DFT results

We ran HSE06 ΔSCF on r2SCAN+rVV10 geometries on a C atom (in C7H9Ru; bonded to 3 H and C) of the adsorbed product of the step O-H* + Ru(EtCp)(dmpd) → O-Ru(EtCp)* + Hdmpd (dmpd = 2,4-dimethylpentadienyl) on α-cristobalite SiO2(101) surface with 4.9 single silanol groups per nm² (0.61 nm⁻² coverage) (remark: not checked against measurements; the product may have lower forms) and found that its core-level C 1s binding-energy shift (relative to C bonded to 3 H and C in gaseous Ru(EtCp)(dmpd), 1.52 Å from its heavy neighbour) is -0.05 eV.